1. AlAs3Ga2In3Sb3 (#157): r2SCAN meta-GGA atomic volume 28.8 Å³/atom
2. AuCuHfIn(110) surface (#216), 4.6 Å thick film: PET-OMAD-S (machine-learned potential) surface energy σ 1.18 J/m²
3. Ga5P3Se3 (#6), Te replacing Se (Te_Se) (2-fold site), substituted fraction x = 1/9: PBEsol+D3 calculated largest gap near E_F 0.262 eV, calculated occupied-unoccupied gap 0.262 eV
4. CrFe4Ir (#216), Rh replacing Ir (Rh_Ir), substituted fraction x = 1/4: DFT (PBEsol) (remark: doubtful) energy of substitution 0.22 eV
5. As3Ca4K4P (#107): r2SCAN meta-GGA (remark: doubtful) hole effective mass m_h* harmonically averaged over directions 1.528 m0
6. GaAlS3 (Cmc21), sheet, 1 layer: r2SCAN meta-GGA electron affinity χ 3.64 eV
7. BaAgF6 (C2/m), (010) surface, 3.8 Å film: HSE06 hybrid DFT WF 8.20 eV
8. AlLa3S6 (#146): r2SCAN meta-GGA Voigt–Reuss–Hill shear modulus 21.88 GPa, VRH Young's modulus 58.59 GPa, mixing enthalpy with respect to R-3c La2S3 and R-3c Al2S3 75.77 meV per atom, ν_VRH 0.339, longitudinal acoustic velocity (polycrystalline average) 4.659 km s⁻¹, isotropic aggregate V_S 2.300 km s⁻¹
9. BaMgO2(100) surface (#129), 7.8 Å thick film: r2SCAN+D4 electron affinity χ 0.93 eV
10. V7Co (I4/mmm), (100) surface, 10.3 Å film: r2SCAN meta-GGA density of electronic states g(E) within roughly 0.2 eV on either side of the Fermi level 1.007 states/eV per atom
11. AgSe2Tm(001) surface (#19), 6.8 Å thick film: PET-OMat-S (machine-learned potential) surface energy σ 0.32 J/m²
12. NbPd4(100) surface (#87), 6.2 Å thick film: r2SCAN meta-GGA WF 4.43 eV
13. ReS8VW2 (#25), neutral antisite vanadium on the W sublattice (site 1 of 2), 24-atom cell, chemical potentials of the pure elements: r2SCAN+D3(BJ) defect formation enthalpy ΔH_f -0.17 eV
14. Br2IZr (#63): DFT-LDA calculated VBM–CBM gap 0.00 eV
15. Au2HfHgLi2 (#8): BEEF-vdW (remark: doubtful: the cell and its end members may not have kept one structure) mixing enthalpy with respect to C2/m HfAu4Hg and C2/m HfLi4Hg -242.9 meV per atom
16. Ca3Zn4(010) surface (#71), 11.1 Å thick film: r2SCAN meta-GGA density of electronic states g(E) within roughly 0.2 eV on either side of the Fermi level 0.658 states/eV per atom